First-principles data

When InSiS3 in #162 is calculated with r²SCAN, the mean atomic volume is 22.9 Å^3/atom.
When Mg2Ge2As3P in #5 is calculated with r²SCAN+rVV10, the mean atomic volume is 23.8 Å^3/atom.
We ran r²SCAN+rVV10 on Ba4HfTi3O12 in I4mm and found that its mean atomic volume is 13.2 Å^3/atom.
When MgCaS2 in #166 is calculated with HSE, the mean atomic volume is 20.2 Å^3/atom.
We ran r²SCAN+rVV10 on InHg2CuTe4 in #31 and found that its mean atomic volume is 32.3 Å^3/atom.
We ran GGA-PBEsol on BePd2 in #139 and found that its mean atomic volume is 12.1 Å^3/atom.
We ran r²SCAN on Ga4Co9Nd in #140 and found that its mean atomic volume is 13.4 Å^3/atom.
When Sc3HfN4 in Cmmm is calculated with r²SCAN, the mean atomic volume is 11.4 Å^3/atom.